With DFT (r2SCAN), we obtain for monoclinic fergusonite LuNbO<sub>4</sub> a mass density of 7.75 g/cc, an E<sub>hull</sub> (compound itself excluded from the hull) of -105 meV/atom and a cohesive energy of 7.11 eV per atom.
Calculations on BiMnSbSe2S2 (P21) with r2SCAN+rVV10 yield a mass density of 5.79 g/cc and a cohesive energy of 3.46 eV per atom.
With DFT (r2SCAN), we obtain for Mn<sub>7</sub>C<sub>3</sub> (Pnma, No. 62) a mass density of 6.83 g/cc, an E<sub>hull</sub> (compound itself excluded from the hull) of 86 meV/atom, a cohesive energy of 4.54 eV per atom and a total DOS at the Fermi energy of 0.51 per eV per atom. When it is measured, the density is 7.35 g/cm³ (X-ray density).
Calculations on In17RuMo2SbO36 (P1) with DFT (r2SCAN) yield a mass density of 7.03 g/cc and an E<sub>hull</sub> (compound itself excluded from the hull) of 46 meV/atom.